Calculated properties

hydroxylated α-Al2O3(0001), with 15.3 bridging OH per nm², C atom (bonded to 3 C; 3.0 Å above the adsorbate-free surface's top heavy atom) of intact adsorbed Mg(EtCp)2, coverage 0.73 per nm² by PBEsol ΔSCF on r²SCAN+rVV10 geometries (remark: not checked against measurements; partly dissociated, with a bond stretched by over 18%) -> core-level C 1s binding-energy shift (relative to C bonded to 3 C and Mg in gaseous Mg(EtCp)2) -2.79 eV
hafnon (hafnium(IV) silicate), point defect Zn_Hf, charge -1, spin 1/2, about Cs symmetry, nucleus: O with 1 Si at 1.62 Å, 1 Hf at 2.16 Å and 1 Zn at 2.16 Å, 2.59 Å from the atom with the most spin by HSE (remark: this charge is never the stable one) -> ¹⁷O HFC principal value A_ii (lowest in magnitude) -7.33 MHz, ¹⁷O HFC principal value A_ii (second largest in magnitude) -7.41 MHz, ¹⁷O principal hyperfine coupling constant (largest in magnitude) -18.5 MHz, core-polarization contribution to the ¹⁷O isotropic hyperfine coupling constant 2.61 MHz
bare Ge(001)-2×1, band of the twist of SiH2 bonded to C and Ge (mixed with the rock of CH3 bonded to Si; one mode per cell) at the reacting site after the step SiH3CH3(g) → SiH2CH3* + H* (at the two atoms of one dimer (bare Ge and bare Ge)), 2.6 nm² cell by rev-vdW-DF2 (remark: not checked against measurements; the product may have lower forms) -> infrared intensity per cell for polarization perpendicular to the surface 0.0 km/mol
gaseous MoO2ClBr, name: bromochlorodioxomolybdenum by binary-encounter-Bethe (BEB) theory on G0W0 levels//ωB97X-D3(BJ) (remark: not checked against measurements) -> total electron-impact ionization cross section at the peak 14.0 Å², electron energy at the peak of the ionisation cross section 79 eV
H2O2/HF oxidation of the Ge-H bond in the SiGe cluster model Ge(SiH3)3-H, in water, 3 further explicit waters, etchant at 1 mol/L, its parts already together, one-step oxidation by ωB97M-V/SMD//B3LYP-D4 (remark: this method missed its lab check; B3LYP-D4 and ωB97M-V disagree, so the saddle may be misplaced; probably too high, as this functional overestimates saddles with a long O-O bond; ωB97M-V's barriers for Ge and SiGe are far above those from measured etch rates) -> Gibbs energy of activation at 25 °C taken as the largest increase from the reactants or any preceding minimum 146.5 kJ mol⁻¹, log10 of the Eyring rate constant per bond (s⁻¹) at 25 °C and 1 M preassociated etchant -12.9
interstitial B in amorphous W4N, relaxed from the largest voids, mean over sites by RPBE on r²SCAN geometries (remark: the same calculation in r2SCAN missed its lab check; a learned potential made the glass; single hops understate the barrier to diffusion) -> lowest single-hop migration barrier 0.91 eV, E_sol(TS) of the lowest-barrier hop, ref. bulk B 0.88 eV
pristine (010) facet of β-phase Ga2O3, F atom (bonded to 2 Ga of the surface; one of 3 alike) of reacted NF3 (split into NO (with O from the slab, with no bond to the surface) and 3 × F (on Ga)), coverage 0.73 per nm² by HSE06 ΔSCF on r²SCAN+rVV10 geometries (remark: not checked against measurements; the surface is metastable, as it has a lower form; other products may be lower) -> F 1s XPS chemical shift referenced to the F atom bonded to N in the free NF3 molecule -3.72 eV
thermally driven ALD of TiSi2 on the silicon-terminated (021) plane of its C49 polymorph (cell edges b > c > a), dosing TiF4 and then SiH2Cl2, doses: 10 Pa for 2 s then 100 Pa for 10 s, with 5 s purges by a mean-field microkinetic model on optB88-vdW//rev-vdW-DF2 (worse than guessing on published processes) (remark: this model missed its lab check; some by-products' volatility is assumed; saturation is unsure, as dense layers rebuild the surface; a dose's limit may be the assumed depth at some temperatures; near this end, the cycles swing, perhaps falsely, and their mean is taken) -> ALD window lower temperature limit, 50–400 °C scan 200 °C
CH3OH* → CH2OH* + H* on Mo(110) already carrying 7.1 × 10¹⁴ CO/cm², 1.12 nm² cell by optB88-vdW//rev-vdW-DF2 (remark: the same calculation in rev-vdW-DF2 missed its lab check on clean surfaces' barriers; any barrier to entering the layer is left out) -> E_a,app (from the gas-phase reactant) -0.41 eV
wurtzite AlN with Ca on 16.7% of the cation sites and Si on 16.7% of the cation sites, (0001) film at 0% biaxial strain, one quasi-random Al32Ca8Si8N48 cell, lowest unconstrained path found for polarization reversal in 48 formula units by r²SCAN (remark: not checked against measurements) -> switching barrier E_b 63.0 meV per formula unit
a-In-Zn-O (cation ratio In:Zn = 1:3), O atom (bonded to 1 In and 2 Zn; 3.21 Å from the defect) at an O vacancy holding one H (charge +1; as H on metal; the missing O was bonded to 1 In and 3 Zn; nearest metals Zn at 2.0 Å, Zn at 2.1 Å, In at 2.4 Å, Zn at 2.8 Å and Zn at 3.4 Å) by r²SCAN (remark: not checked against measurements; a learned potential made the glass; without the cell's charged background, about 0.2 eV higher per unit of positive charge; with the core hole its sign may differ) -> initial-state oxygen 1s core-electron binding energy minus its mean value in the film without defects -0.14 eV, change in the atom's initial-state O 1s binding energy on introducing the defect 0.18 eV
sixfold-coordinated site on the α-AlF3 (01-12) surface, ligand transfer F* + Al(C2H5)3 → C2H5* + AlF(C2H5)2, which hands C2H5 to a top Al atom (originally bonded to 6 F), 1.92 nm² cell by r²SCAN+rVV10 (remark: this method missed its lab check on barriers; a higher saddle may lie on the way; a lower path may exist; a more strongly bound state lies off this path; the product has a lower form) -> overall barrier including desorption (largest rise from any state to a later one) 2.94 eV